DFT results

Calculations on 4H-stannic sulfide (P6_3mc) with rev-vdW-DF2 yield a volume per atom of 23.1 Å^3/atom.
Calculations on ZrSiGe2 (P-4m2) with GGA-PBEsol yield a lowest Γ-point phonon frequency excluding acoustic modes (imaginary reported as negative) of -39.13 cm-1.
With PET-OMat-S+D3(BJ) (machine-learned potential), we obtain for YSc2N3 (P-3m1) an elastic stiffness constant C44 of 145.5 GPa, a Poisson's ratio (Hill) of 0.194, a longitudinal sound velocity v_l (polycrystalline) of 8.692 km/s, a transverse wave speed c_T in a polycrystalline solid of 5.358 km/s and a Debye temperature from elastic constants of 763.4 K.
Calculations on MnNiB2P2 (Pm) with PET-OMat-S (machine-learned potential) (remark: without LO-TO splitting) yield an ω_max(Γ) of 697 cm-1.
With PET-OMat-S (machine-learned potential), we obtain for ordered Ge0.1Si0.9 (Cm) (remark: without LO-TO splitting) an ω_max(Γ) of 499 cm-1.
Calculations on Zr4Ti3N7 (C2/m) with GGA-PBEsol yield an average DOS within approximately ±0.4 eV of the Fermi level of 0.368 states/eV per atom.
With vdW-DF-cx, we obtain for TaGe (P6_3/mmc) (remark: doubtful: it includes the strain energy of another functional's geometry) a ΔE_f of -0.12 eV per atom.
With vdW-DF-cx, we obtain for AgCu2Co2 (R3m) (using the AgCu2Al2 cell parameters) an average DOS within approximately ±0.2 eV of the Fermi level of 1.237 states/eV per atom, a spin polarization near the Fermi level of -74.34 % and a largest on-site spin moment of 1.735 μB.